First-principles data

Within r2SCAN, the (10-11) surface of Ti2GaO (space group P63/mmc) is found to have a surface energy of 1.4 J/m². Within r2SCAN+rVV10, the (110) surface of Rb2CuAs (space group Cmcm) is found to have a surface energy of 0.4 J/m². a Fe1 Ir1 Ta6(221) slab (space group Pm-3) was studied in r2SCAN, where its surface energy equals 3.1 J/m². Within r2SCAN, a Ga1 In1 N2(100) slab (space group Pna21) is found to have a surface energy of 1.6 J/m².